Calculated properties

[HSE06] hexagonal LaIr₃Ge₂ [P6/mmm, hexagonal], r²SCAN geometry: product ρλ of resistivity and mean free path (constant mean free path, along a) = 39.5 ×10⁻¹⁶ Ω m², product ρλ of resistivity and mean free path (constant mean free path, along c) = 8.48 ×10⁻¹⁶ Ω m², product ρλ of resistivity and mean free path (constant mean free path, from the conductivity's mean over directions) = 17.8 ×10⁻¹⁶ Ω m²
[PBEsol + Boltzmann transport with a constant relaxation time] cubic MgAg₂Cd [Fm3̄m, cubic], r²SCAN geometry (remark: the same calculation in r2SCAN missed its lab check on Hall coefficients for a constant mean free path): ordinary weak-field Hall coefficient at 295 K (negative if electron-like) = 0.196 ×10⁻¹⁰ m³/C
[HSE06 ΔSCF on r²SCAN+rVV10 geometries] amorphous InGaZnO₄ with 6.9 OH groups/nm², Ta atom (in Cl3HOTa; bonded to O and 3 Cl, and to 2 O of the surface) of the adsorbed product of the step O-TaCl4* + H2O → O-TaCl3(OH)* + HCl (earlier: TaCl5 binds at O-H and loses Cl as HCl), adsorbed at an areal density of 0.86/nm² (remark: not checked against measurements; one small patch, and a learned potential made the glass; the surface is metastable, as it has a lower form; the product may have lower forms; less sure, as electrons probably drifted into a level that the hole pulls down; less sure for a transition metal in a compound): core-level Ta 4f7/2 binding-energy shift (relative to Ta bonded to 5 Cl in gaseous TaCl5) = -1.97 eV
[r²SCAN on r²SCAN+rVV10 geometries] As₂Se₃ (amorphous), reaction As-Se + H2O → As-OH + H-Se of one molecule with one As-Se bond, at the bond with the lowest TS energy found (remark: barely checked against measurements; a learned potential made the glass; probably about 0.2 eV too low, to judge by coupled cluster on molecules; the molecule may have easier ways to react): activation barrier (from the molecule's lowest state beside the bond) = 0.64 eV
[LAK on r²SCAN geometries] amorphous In-Ga-Zn oxide (In:Ga:Zn = 4:1:1), O atom (bonded to 4 In; 3.04 Å from the defect) at an O vacancy holding one H (charge +1; as H on metal; the missing O was bonded to 2 In, 1 Ga and 1 Zn; nearest metals In at 2.1 Å, Ga at 2.1 Å, In at 2.2 Å, Zn at 2.4 Å and Zn at 3.4 Å) (remark: such values missed their lab check; a learned potential made the glass): quadrupole coupling C_Q of ¹⁷O = 2.31 MHz
[r²SCAN] 4H-SiC [P63mc], Ru on Si's site, 4H polytype, charge 0, on the Si site with 4 C at 1.89 to 1.90 Å, atom: Si with 4 C at 1.88 to 1.89 Å, 3.1 Å from the defect: Bader charge of Si (ground state) = 2.71 e, change in the Bader charge of Si (from the perfect crystal) = -0.02 e
[r²SCAN on r²SCAN+rVV10 geometries] amorphous SiO2 with 4.1 F per nm², intact adsorbed pyridine, coverage 0.69 per nm² (remark: one small patch, and a learned potential made the glass; the surface is metastable, as it has a lower form): shift of the vacuum level by the adsorbate (relative to the adsorbate-free surface) = -1.18 eV
[PBE0-D3(BJ)/SMD//B3LYP-D4] aqueous cleavage of the Si-O bond of Si(CH(CH3)2)(OH)2-OSiH3 (a cluster model of a low-k film or a silane's monolayer) by HF2⁻, extra explicit waters: 3, etchant: 1 M, mechanism: associative (remark: this method missed its lab check): Gibbs energy of the reactant complex relative to the separated reactants (25 °C) = 11.8 kJ/mol, Gibbs energy of the first transition state relative to the separated reactants (Si-F forms, 25 °C) = 68.3 kJ/mol, Gibbs energy of the intermediate relative to the separated reactants (adduct, 25 °C) = 56.4 kJ/mol, Gibbs energy of the second transition state relative to the separated reactants (Si-O breaks and H transfer, 25 °C) = 62.5 kJ/mol, Gibbs energy of the product complex relative to the separated reactants (25 °C) = 15.2 kJ/mol